Computed values

- Zn11K (I4_1/amd, #141): r²SCAN net magnetic moment μ 0.00 μ_B/atom
- Mg7Ba6F26 (Immm, #71): r²SCAN formation energy per atom -4.01 eV per atom
- Co5Fe11(110) surface (P4/mmm, #123): r²SCAN γ_surf 2.68 J m-2
- Gd3(BO3)2(OH)3 (Cc): r²SCAN (remark: the magnetic order is undecided) largest atomic magnetic moment 6.90 μ_B, saturation magnetic polarisation Js 0.48 T, energetic preference for ferromagnetism over the lowest-lying alternative ordering 0.0 meV per magnetic atom
- RuSc5 (C2/m, #12): r²SCAN bulk modulus B 67 GPa
- GaAgTi4C2 (P-6m2, #187): r²SCAN bulk modulus B 140 GPa
- Co5Fe (Cmmm, #65): r²SCAN mean formation energy of a set of vacancies 1.69 eV
- Na6Mo10O33 (P-1): r²SCAN net magnetic moment μ 0.00 μ_B/atom
- Ta2Te (P2_1/m, #11): r²SCAN bulk modulus B 125 GPa
- BiGa2Te (I4_1/amd, #141): r²SCAN+rVV10 formation energy per atom -0.04 eV per atom
- ZnRuNb6 (Pm-3, #200): r²SCAN bulk modulus B 195 GPa
- inverse perovskite InLu3N(100) surface: r²SCAN (remark: on the LuIn side of (100), next to In and Lu) DFT-r2SCAN reaction barrier for H2 dissociation from the adsorbed molecular precursor 0.69 eV, kinetic barrier to dissociative adsorption of H2 gas with the r2SCAN meta-GGA 0.468 eV, r2SCAN final-state (FS) energy of H2 split into neighbouring adsorbates 0.29 eV, energy of the H2 dissociation transition state with the r2SCAN functional 0.47 eV